Simulation summary

With r²SCAN+U, we obtain for Rb2Co(SeO4)2·6H2O Tutton's salt a distance to the next valence band of its spin of 0.00 eV and a distance to the valence top of the other spin of 0.37 eV.

Calculations on monoclinic CsAmW2O8 (C2/c, No. 15) with r2SCAN yield a distance to the next valence band of its spin of 0.00 eV and a distance to the valence top of the other spin of 1.82 eV.

With r2SCAN, we obtain for popovite (Cu5O2(AsO4)2) a distance to the next valence band of its spin of 0.31 eV.

With r2SCAN, we obtain for Zn4NiSe5 (P1) a distance to the next valence band of its spin of 0.45 eV.

Calculations on monoclinic La(SeO3)2 (P21/c, No. 14) with r2SCAN yield a distance to the next valence band of its spin of 0.00 eV.

With r²SCAN+U, we obtain for monoclinic Na3FeO4 (P2/c, No. 13) a distance to the next valence band of its spin of 0.00 eV.

Calculations on triclinic AgCdF6 (P-1, No. 2) with r2SCAN yield a distance to the next valence band of its spin of 0.85 eV.

With r²SCAN+U, we obtain for monoclinic Ba2CuZnFe2F14 (C2/c, No. 15) a distance to the next valence band of its spin of 0.00 eV and a distance to the valence top of the other spin of 0.83 eV.

Calculations on monoclinic CsFeUN3 (P21/m, No. 11) with r2SCAN yield a distance to the next valence band of its spin of 0.06 eV.

Calculations on CoTi(SO4)3 (Cc) with r²SCAN+U yield a distance to the next valence band of its spin of 0.01 eV.

With r2SCAN, we obtain for triclinic Li2AgZnF6 (P1, No. 1) a distance to the next valence band of its spin of 0.04 eV.

With r²SCAN+rVV10, we obtain for monoclinic Rb2(O2)Br (C2/m, No. 12) a distance to the next valence band of its spin of 0.45 eV.

Calculations on triclinic MnIn2GaO6 (P1, No. 1) with r²SCAN+U yield a distance to the next valence band of its spin of 1.04 eV.

Calculations on orthorhombic CsGd2Ag3Se5 (Cmcm, No. 63) with r²SCAN+rVV10 yield a distance to the next valence band of its spin of 0.03 eV.

Calculations on monoclinic WO2 (P21/c, No. 14) with r²SCAN+U yield a distance to the next valence band of its spin of 0.00 eV.

With r2SCAN, we obtain for triclinic K2Ni2ZrS4 (P-1, No. 2) a distance to the next valence band of its spin of 0.30 eV.

Calculations on tetragonal SrMnSn (P4/nmm, No. 129) with r2SCAN yield a distance to the next valence band of its spin of 0.00 eV.

Calculations on trigonal Sr3Fe2TeO9 (P-3m1, No. 164) with r²SCAN+U yield a distance to the next valence band of its spin of 0.00 eV.

With r²SCAN+U, we obtain for Mn2Si(P2O7)2 (C2/c) a distance to the next valence band of its spin of 0.08 eV.

With r²SCAN+rVV10, we obtain for monoclinic Ba2CePaS6 (P21/c, No. 14) a distance to the next valence band of its spin of 0.00 eV and a distance to the valence top of the other spin of 1.92 eV.

With r2SCAN, we obtain for orthorhombic Rb2NiCo2S4 (Fmmm, No. 69) a distance to the next valence band of its spin of 0.17 eV.

Calculations on BiRuO4 (P21/c) with r2SCAN yield a distance to the next valence band of its spin of 0.00 eV.

Calculations on triclinic (NH4)2Co(H2P2O7)2·2H2O (P-1, No. 2) with r²SCAN+U+rVV10 yield a distance to the next valence band of its spin of 0.01 eV and a distance to the valence top of the other spin of 0.45 eV.

Calculations on monoclinic SrV2(PO4)2·2H2O (C2/m, No. 12) with r²SCAN+U yield a distance to the next valence band of its spin of 0.21 eV.